reaction SiFI3(g) + e⁻ → SiFI2⁺(g) + I(g) + 2e⁻ by r²SCAN-D4//ωB97X-D3(BJ) (remark: not checked against measurements) → thermochemical threshold energy at 0 K 10.54 eV
gas-phase dissociative electron attachment e⁻ + GaEt2Cl → GaEt2 + Cl⁻ by ωB97M-V//ωB97X-D3(BJ) (remark: not checked against measurements) → thermochemical threshold energy at 0 K 1.15 eV
the gas-phase ion-pair formation e⁻ + RuO2I2 → RuOI2⁺ + O⁻ + e⁻ by PBE0-D3(BJ)//ωB97X-D3(BJ) (remark: not checked against measurements) → thermochemical threshold energy at 0 K 11.38 eV
the gas-phase dissociative ionization e⁻ + ZnMe(O2CH) → Zn(O2CH)⁺ + CH3 + 2 e⁻ by PBE0-D3(BJ)//ωB97X-D3(BJ) (remark: not checked against measurements) → thermochemical threshold energy at 0 K 11.35 eV
the gas-phase ion-pair formation e⁻ + HfCl3(OH) → HfCl2(OH)⁺ + Cl⁻ + e⁻ by r²SCAN-D4//ωB97X-D3(BJ) (remark: not checked against measurements) → thermochemical threshold energy at 0 K 9.07 eV
electron ionization of gaseous GaF3(C2H4) with neutral loss of GaF3 to leave C2H4⁺ and 2 free electrons by CCSD(T)//ωB97X-D3(BJ) (remark: not checked against measurements) → thermochemical threshold energy at 0 K 11.15 eV
ReF5⁻ + F dissociation channel of electron attachment to an isolated ReF6 molecule by ωB97M-V//ωB97X-D3(BJ) (remark: not checked against measurements) → thermochemical threshold energy at 0 K 0.47 eV
electron ionization of gaseous GeCl2(CO) with neutral loss of GeCl2 to leave CO⁺ and 2 free electrons by ωB97M-V//ωB97X-D3(BJ) (remark: not checked against measurements) → thermochemical threshold energy at 0 K 14.33 eV
the gas-phase dissociative electron attachment e⁻ + SiMe3(OH) → SiMe3 + OH⁻ by r²SCAN-D4//ωB97X-D3(BJ) (remark: not checked against measurements) → thermochemical threshold energy at 0 K 3.74 eV
the gas-phase dissociative ionization e⁻ + TeEtF → TeF + C2H5⁺ + 2 e⁻ by r²SCAN-D4//ωB97X-D3(BJ) (remark: not checked against measurements) → thermochemical threshold energy at 0 K 10.34 eV
process GeH2F2(g) + e⁻ → GeH2F(g) + F⁺(g) + 2e⁻ by B2GP-PLYP-D3(BJ)//ωB97X-D3(BJ) (remark: not checked against measurements) → thermochemical threshold energy at 0 K 22.90 eV
the gas-phase dissociative ionization e⁻ + Ga(OEt)2 → Ga(OEt) + OEt⁺ (rearranged) + 2 e⁻ by B2GP-PLYP-D3(BJ)//ωB97X-D3(BJ) (remark: not checked against measurements) → thermochemical threshold energy at 0 K 7.86 eV
gas-phase dissociative electron attachment e⁻ + BF3(NHMe2) → BF3⁻ + HNMe2 by B2GP-PLYP-D3(BJ)//ωB97X-D3(BJ) (remark: not checked against measurements) → thermochemical threshold energy at 0 K 1.77 eV
reaction SeO(OH)2(g) + e⁻ → SeO(OH)(g) + OH⁻(g) by r²SCAN-D4//ωB97X-D3(BJ) (remark: not checked against measurements) → thermochemical threshold energy at 0 K 1.14 eV
gas-phase dissociative ionization e⁻ + SiMe(OSiH3) → SiMe + SiH3O⁺ (rearranged) + 2 e⁻ by B2GP-PLYP-D3(BJ)//ωB97X-D3(BJ) (remark: not checked against measurements) → thermochemical threshold energy at 0 K 11.54 eV
the gas-phase dissociative ionization e⁻ + InMe(NMe2) → InMe + NMe2⁺ + 2 e⁻ by B2GP-PLYP-D3(BJ)//ωB97X-D3(BJ) (remark: not checked against measurements; a ground state's spin is unsure; the ion is taken intact, though it has a lower isomer) → thermochemical threshold energy at 0 K 9.87 eV
gas-phase dissociative electron attachment e⁻ + BMe3(PH3) → BMe2(PH3)⁻ + CH3 by B2GP-PLYP-D3(BJ)//ωB97X-D3(BJ) (remark: not checked against measurements) → thermochemical threshold energy at 0 K 3.20 eV
the gas-phase dissociative ionization e⁻ + Si(iBu)Cl3 → Si(iBu)Cl2 + Cl⁺ + 2 e⁻ by PBE0-D3(BJ)//ωB97X-D3(BJ) (remark: not checked against measurements) → thermochemical threshold energy at 0 K 17.62 eV
gas-phase dissociative ionization e⁻ + GaMe2(vinyl) → GaMe2 + C2H3⁺ + 2 e⁻ by B2GP-PLYP-D3(BJ)//ωB97X-D3(BJ) (remark: not checked against measurements) → thermochemical threshold energy at 0 K 12.21 eV
reaction BCl2(AsH3)(g) + e⁻ → BCl2⁺(g) + AsH3(g) + 2e⁻ by ωB97M-V//ωB97X-D3(BJ) (remark: not checked against measurements) → thermochemical threshold energy at 0 K 7.58 eV
electron-induced heterolytic cleavage SnClBr2 → SnBr2⁺ + Cl⁻ in the gas phase by B2GP-PLYP-D3(BJ)//ωB97X-D3(BJ) (remark: not checked against measurements) → thermochemical threshold energy at 0 K 7.82 eV
the gas-phase dissociative electron attachment e⁻ + CF3O → COF2⁻ + F, parent molecule: trifluoromethoxy radical by B2GP-PLYP-D3(BJ)//ωB97X-D3(BJ) (remark: not checked against measurements) → thermochemical threshold energy at 0 K 0.90 eV
reaction SiO(OH)2(g) + e⁻ → Si(OH)2⁺(g) + O(g) + 2e⁻ by PBE0-D3(BJ)//ωB97X-D3(BJ) (remark: not checked against measurements) → thermochemical threshold energy at 0 K 14.55 eV
HfClBr2⁻ + Cl dissociation channel of electron attachment to an isolated HfCl2Br2 molecule by CCSD(T)//ωB97X-D3(BJ) (remark: not checked against measurements) → thermochemical threshold energy at 0 K 3.71 eV
the gas-phase dissociative ionization e⁻ + iPrNH2 → (CH3)2CNH2⁺ + H + 2 e⁻, parent molecule: isopropylamine by ωB97M-V//ωB97X-D3(BJ) → thermochemical threshold energy at 0 K 9.00 eV
gas-phase DEA reaction S(O)H2 + e⁻ → S(O)H + H⁻ by ωB97M-V//ωB97X-D3(BJ) (remark: not checked against measurements) → thermochemical threshold energy at 0 K 1.60 eV
the gas-phase dissociative electron attachment e⁻ + HfCl3(NSi2H6) → HfCl2(NSi2H6)⁻ + Cl by B2GP-PLYP-D3(BJ)//ωB97X-D3(BJ) (remark: not checked against measurements) → thermochemical threshold energy at 0 K 3.99 eV
dissociative electron attachment to gas-phase GaCl(AsH3) producing GaCl⁻ and AsH3 by PBE0-D3(BJ)//ωB97X-D3(BJ) (remark: not checked against measurements) → thermochemical threshold energy at 0 K -0.12 eV
GaHCl⁻ + H dissociation channel of electron attachment to an isolated GaH2Cl molecule by r²SCAN-D4//ωB97X-D3(BJ) (remark: not checked against measurements) → thermochemical threshold energy at 0 K 1.36 eV
electron ionization of gaseous Co(CO)2(NO)(NH3) with neutral loss of Co(CO)2(NH3) to leave NO⁺ and 2 free electrons by B2GP-PLYP-D3(BJ)//ωB97X-D3(BJ) (remark: not checked against measurements; spin-contaminated) → thermochemical threshold energy at 0 K 11.46 eV
gas-phase dissociative ionization e⁻ + GaMeF2 → GaF2 + CH3⁺ + 2 e⁻ by ωB97M-V//ωB97X-D3(BJ) (remark: not checked against measurements) → thermochemical threshold energy at 0 K 13.05 eV
gas-phase dissociative electron attachment e⁻ + MeOH → CH3 + OH⁻, parent molecule: methanol by PBE0-D3(BJ)//ωB97X-D3(BJ) (remark: not checked against measurements) → thermochemical threshold energy at 0 K 2.23 eV